DFT results

[HSE06] K3PBr6 (Fm-3m), at p = 1 GPa: calculated E_g^dir = 3.241 eV
[r2SCAN] IrCo3Si4 (R3), +1% [0001] uniaxial strain (remark: without LO-TO splitting): highest phonon wavenumber at q = 0 (without LO–TO splitting) = 427 cm-1